Computed values

LaRh₂Zn₃ [#191] was studied in r²SCAN, where its e-ph resistivity at 300 K (I ∥ ab) equals 27.63 uOhm cm, its phonon resistivity ρph parallel to c at T = 300 K equals 14.50 uOhm cm, its e-ph coupling constant equals 0.370 and its mean free path of electrons at 300 K equals 6.595 nm.

LaCu₃ [#166] (on the lattice of SrCu3) was studied in PBEsol, where its e-ph resistivity at 300 K (I ∥ ab) equals 31.33 uOhm cm, its phonon resistivity ρph parallel to c at T = 300 K equals 68.16 uOhm cm, its e-ph coupling constant equals 0.669 and its mean free path of electrons at 300 K equals 3.318 nm.

Zr₂Nb₂Cu [#139] was studied in r²SCAN, where its e-ph resistivity at 300 K (I ∥ ab) equals 33.57 uOhm cm, its phonon resistivity ρph parallel to c at T = 300 K equals 78.67 uOhm cm, its e-ph coupling constant equals 0.767 and its mean free path of electrons at 300 K equals 2.573 nm.

Within r²SCAN, BaIr₂Sb₂ [#139] is found to have an e-ph resistivity at 300 K (I ∥ ab) of 60.94 uOhm cm, a phonon resistivity ρph parallel to c at T = 300 K of 44.23 uOhm cm, an e-ph coupling constant of 0.681 and a mean free path of electrons at 300 K of 3.589 nm.

BaRhZn₂ [#160] (on the lattice of BaRhCu2) was studied in PBEsol, where its e-ph resistivity at 300 K (I ∥ ab) equals 30.83 uOhm cm, its phonon resistivity ρph parallel to c at T = 300 K equals 88.91 uOhm cm, its e-ph coupling constant equals 0.478 and its mean free path of electrons at 300 K equals 5.565 nm.

SrRh₂Ge₂ [#139] was studied in PBEsol, where its e-ph resistivity at 300 K (I ∥ ab) equals 20.06 uOhm cm, its phonon resistivity ρph parallel to c at T = 300 K equals 10.07 uOhm cm, its e-ph coupling constant equals 0.213 and its mean free path of electrons at 300 K equals 14.34 nm.

Within r²SCAN, La2AgCuSi2 [P-6m2] (remark: doubtful) is found to have an e-ph resistivity at 300 K (I ∥ ab) of 42.30 uOhm cm, a phonon resistivity ρph parallel to c at T = 300 K of 388.5 uOhm cm, an e-ph coupling constant of 0.244 and a mean free path of electrons at 300 K of 9.994 nm.

Within r²SCAN, Y₂LiSb₄ [#115] (on the lattice of Y2ZnSb4) is found to have an e-ph resistivity at 300 K (I ∥ ab) of 20.69 uOhm cm, a phonon resistivity ρph parallel to c at T = 300 K of 133.7 uOhm cm, an e-ph coupling constant of 0.506 and a mean free path of electrons at 300 K of 6.548 nm.